Simulation summary

monoclinic HfO2, P replacing O, on the O site with 3 Hf neighbours at a mean 2.08 Å, net spin 0 μB at charge +3 and 1 μB at charge +2, in a metastable form at charge +3 by HSE06 + one-dimensional multiphonon theory (remark: it has rearranged away from the named sites; one charge is never the lowest (negative U); one vibration describes it poorly; other routes probably dominate; depends on where the coupling is taken; such values missed their lab check badly, and real capture can be far faster) => σ_n(T = 300 K) for direct multiphonon capture of an electron at a defect of charge +3 1.1e-17 cm², σ_n(T = 150 K) for direct multiphonon capture of an electron at a defect of charge +3 1.2e-17 cm², σ_n(T = 450 K) for direct multiphonon capture of an electron at a defect of charge +3 1.9e-17 cm², electron capture coefficient C_n at room temperature by direct multiphonon capture, initial charge state +3 9.9e-11 cm³/s, thermal activation energy of σ_n near 300 K, electron capture at q = +3 0.02 eV
4H-SiC (P63mc, No. 186), Ta replacing Si, on the quasi-cubic site of Si, net spin 0 μB at charge +1 and 1 μB at charge 0 by HISS + one-dimensional multiphonon theory with HSE06 coupling (remark: from an extrapolated curve; other routes probably dominate; depends on where the coupling is taken; such values missed their lab check badly, and real capture can be far faster) => σ_n(T = 300 K) for direct multiphonon capture of an electron at a defect of charge +1 3.2e-18 cm²
wurtzite GaN (P63mc, No. 186), N on the Ga site, net spin 1 μB at charge +1 and 0 μB at charge 0 by r2SCAN + one-dimensional multiphonon theory with HSE06 coupling (remark: other routes probably dominate; depends on where the coupling is taken; such values missed their lab check badly, and real capture can be far faster) => σ_n(T = 300 K) for direct multiphonon capture of an electron at a defect of charge +1 6.9e-17 cm²